DFT results

CuGaO2 [I4mm, #107], under an applied pressure of 16 GPa; LDA; mean carrier speed at the Fermi energy: 6.379 10⁵ m/s
Hf2SiO [R-3m]; WC; mean carrier speed at the Fermi energy: 3.680 10⁵ m/s
Mg2TlGa [F-43m]; PBEsol+D3(BJ)-ATM (remark: doubtful); mean carrier speed at the Fermi energy: 10.01 10⁵ m/s
NaGe [Fd-3m, #227]; LDA; mean carrier speed at the Fermi energy: 6.659 10⁵ m/s
niccolite (NiAs); MS2 (remark: doubtful); mean carrier speed at the Fermi energy: 6.206 10⁵ m/s
NiAs-type ScTe [P63/mmc, #194], (0001)-plane biaxial strain: +1%; LDA (remark: doubtful); mean carrier speed at the Fermi energy: 3.379 10⁵ m/s
TiS [P-6m2, #187], uniaxial strain ∥ [0001]: +1%; PBEsol; mean carrier speed at the Fermi energy: 2.301 10⁵ m/s; strain energy: 1.232 meV/atom; uniaxial normal stress (compression negative): 2.861 GPa
InAlNSb [R3m, #160]; r2SCAN (remark: doubtful); mean carrier speed at the Fermi energy: 4.285 10⁵ m/s
Ti2SeS [Imm2, #44], (100)-plane biaxial strain: +0.75%; LDA; mean carrier speed at the Fermi energy: 2.347 10⁵ m/s; strain energy: 1.525 meV/atom; average of the two in-plane principal stresses (tension taken as positive): 2.230 GPa
SnPb3 [P3m1, #156], under an applied pressure of 1.5 GPa; r2SCAN+SOC; mean carrier speed at the Fermi energy: 4.520 10⁵ m/s
PdTeSe [P3m1, #156], (0001)-plane biaxial strain: +3%; rSCAN (remark: doubtful); mean carrier speed at the Fermi energy: 5.814 10⁵ m/s
L11 NiCu [R-3m, #166], (0001)-plane biaxial strain: +1%; LDA; mean carrier speed at the Fermi energy: 3.447 10⁵ m/s; largest local magnetic moment (spin contribution): 0.000 Bohr magnetons
Li2PtZn [P4/mmm]; RPBE (remark: doubtful); mean carrier speed at the Fermi energy: 5.113 10⁵ m/s
Cu3Au-type ScIr3; LDA (remark: doubtful); mean carrier speed at the Fermi energy: 4.324 10⁵ m/s
CsCl-type FeSi; PBEsol; mean carrier speed at the Fermi energy: 1.956 10⁵ m/s; relative energy vs. the P213 polymorph: 7.69 meV/atom
InBSb2 [P3m1, #156], (11-20)-plane biaxial strain: -0.8%; PBE+D3(BJ); mean carrier speed at the Fermi energy: 4.573 10⁵ m/s
NiAl2 [P-3m1, #164], (0001)-plane biaxial strain: +1%; LDA (remark: doubtful); mean carrier speed at the Fermi energy: 5.789 10⁵ m/s
4H-Au [P63/mmc]; WC+SOC (remark: doubtful); mean carrier speed at the Fermi energy: 12.26 10⁵ m/s
B2 TiRh [Pm-3m, #221]; PBE (remark: doubtful); mean carrier speed at the Fermi energy: 2.985 10⁵ m/s
ZrN [P63/mmc], +1% uniaxial strain along [0001], other dimensions held; PBEsol (remark: doubtful); mean carrier speed at the Fermi energy: 4.734 10⁵ m/s
In2NSb [P-4m2]; PW91; mean carrier speed at the Fermi energy: 5.251 10⁵ m/s
ZrMoN2 [P-6m2, #187], (10-10)-plane biaxial strain: +1%; r2SCAN+rVV10 (remark: doubtful); mean carrier speed at the Fermi energy: 2.468 10⁵ m/s
Ni3Si [Pm-3m, #221]; PBEsol; mean carrier speed at the Fermi energy: 1.661 10⁵ m/s; direction-averaged Drude plasma frequency: 1.836 eV; mean ρ_0 × λ over crystal directions: 24.52 10⁻¹⁶ Ω m²
CuIn [P4/mmm, #123], Cmmm symmetry prior to relaxation; PBEsol (remark: doubtful); mean carrier speed at the Fermi energy: 11.82 10⁵ m/s